DFT results

Within PBE0-D3(BJ)/SMD//B3LYP-D4, the aqueous oxidation of the Ge-Ge bond of GeH(GeH3)(SiH3)-GeH3 (a cluster model of SiGe) by peracetic acid (3 extra explicit waters, c(etchant) = 1 mol/L, oxidation in one step) (remark: this method missed its lab check; the change with temperature is unreliable; B3LYP-D4 and ωB97M-V disagree, so the saddle may be misplaced; ωB97M-V's barriers for Ge and SiGe are far above those from measured etch rates) is found to have a log10 of the pseudo-first-order Eyring rate constant per bond in s⁻¹ at 80 °C and 1 mol/L etchant of -8.3.
Within ωB97M-V/C-PCM//B3LYP-D4, the aqueous reaction of [BF3-F]⁻ with H3O⁺ that splits the B-F bond by acid hydrolysis (1 M etchant, +3 explicit H2O, direct reaction, no adduct formed) (remark: this method missed its lab check; the change with temperature is unreliable) is found to have a log10 of the pseudo-first-order Eyring rate constant per bond in s⁻¹ at 80 °C and 1 mol/L etchant of -4.2 and a log10 of the pseudo-first-order Eyring rate constant per bond in s⁻¹ at 160 °C and 1 mol/L etchant of -2.3.
water attack on cluster-modeled InP (In(OH)2(H2O)-PH2) with In-P bond rupture in aqueous solution (pure-water hydrolysis, 3 explicit water molecules added) was studied in DLPNO-CCSD(T)/CBS//B3LYP-D4 plus ωB97M-V/SMD solvation (remark: this method missed its lab check; the change with temperature is unreliable; rough, as its top isn't a saddle; the metal has fewer neighbors than in many solids, so may react far more easily than its film; the metal may hold too few waters; ωB97M-V's barriers on metals are below measured ones), where its log10 of the pseudo-first-order Eyring rate constant per bond in s⁻¹ at 80 °C in pure water equals -3.1 and its log10 of the pseudo-first-order Eyring rate constant per bond in s⁻¹ at 160 °C in pure water equals -1.6.
Zr–O bond rupture upon OH⁻ attack on the Zr-silicate model compound Zr(OH)3-OSi(OH)3 in aqueous media (with 3 extra water molecules treated explicitly, 1 mol L⁻¹ etchant, via hydrolysis) was studied in r2SCAN-D4/SMD//B3LYP-D4 (remark: this method missed its lab check; the change with temperature is unreliable; the metal has fewer neighbors than in many solids, so may react far more easily than its film; the metal may hold too few waters; ωB97M-V's barriers on metals are below measured ones; forms with a further bridge, which can be much lower, were left out), where its log10 of the pseudo-first-order Eyring rate constant per bond in s⁻¹ at 80 °C and 1 mol/L etchant equals 6.8.
the aqueous cleavage of the Si-Cl bond of Si(OSiH3)3-Cl (a cluster model of SiO2 with leftover Cl) by F⁻ (associative attack at 1 molar etchant, with 3 more water molecules included explicitly) was studied in PBE0-D3(BJ)/SMD//B3LYP-D4 (remark: this method missed its lab check; the change with temperature is unreliable; rough, as its top isn't a saddle), where its log10 of the pseudo-first-order Eyring rate constant per bond in s⁻¹ at 80 °C and 1 mol/L etchant equals 3.9.
Within ωB97M-V/C-PCM//B3LYP-D4, the aqueous cleavage of the Si-O bond of Si(OH)2F-OSi(OH)3 (a cluster model of SiO2) by water (helped by HF) (3 further explicit waters, etchant at 1 mol/L, associative path) (remark: this method missed its lab check; the change with temperature is unreliable) is found to have a log10 of the pseudo-first-order Eyring rate constant per bond in s⁻¹ at 80 °C and 1 mol/L etchant of -2.4.
the aqueous cleavage of the Si-Si bond of SiH-Si under the dimer of a nine-atom cage cut from Si(100) and capped with H (a cluster model of silicon) by F⁻ (1 M etchant, +3 explicit H2O, direct reaction, no adduct formed) was studied in LC-ωPBE-D3(BJ)/SMD//B3LYP-D4 (remark: this method missed its lab check; the change with temperature is unreliable), where its log10 of the pseudo-first-order Eyring rate constant per bond in s⁻¹ at 80 °C and 1 mol/L etchant equals -9.2.
Within ωB97M-V/C-PCM//B3LYP-D4, the aqueous cleavage of the Si-N bond of Si(NH2)2-NH in the ring Si(NH2)2NH(SiH2NH)2 (a cluster model of silicon nitride) by HF2⁻ (3 further explicit waters, etchant at 1 mol/L, associative path) (remark: this method missed its lab check; the change with temperature is unreliable; ωB97M-V's Si-N barriers are far below those from measured etch rates) is found to have a log10 of the pseudo-first-order Eyring rate constant per bond in s⁻¹ at 80 °C and 1 mol/L etchant of 2.7.